First-principles data

rhombohedral La8As3PSe4 (R-3m, #166), neutral hydrogen interstitial (H_i), 32-site supercell, all Δμ = 0 relative to the elemental phases by PET-MAD-S 1.6 (machine-learned potential) => defect formation energy -0.17 eV
Ba2SrIrO6 (C2/m) by MS0 (remark: doubtful: it includes the strain energy of another functional's geometry) => energy of formation -2.22 eV per atom
triclinic La6PtSe3S2 (P-1, #2), neutral lanthanum vacancy (V_La) (next to 2 Pt, 1 S and 3 Se), 36-site supercell, all Δμ = 0 relative to the elemental phases by SevenNet-0 (machine-learned potential) => defect formation energy 2.70 eV
tetragonal Sc4AgZn (P4/mmm, #123) by TM => calculated band gap 0.00 eV
monoclinic Mg4Ti2SiGeN8 (Pm, #6) by hybrid DFT (HSE06) => hole mass (harmonic mean over directions) 1.486 m_e, energy of mixing from Mg2TiSiN4 and Mg2TiGeN4 in the Pmn21 structure 2.093 meV/atom
tetragonal Ti6CON (P4_2nm, #102) by hybrid DFT (HSE06) => volume 12.3 Å³ per atom
Cs2Ga2As2O, (110)-oriented film, thickness ≈ 8 Å, indices referred to the ordered cell by TASK => calculated band gap 2.59 eV
TaNi3, (0001)-oriented film, approx. thickness 13 Å, Fe instead of the outermost Ni by hybrid DFT (HSE06) => largest spin moment on one atom 2.765 μB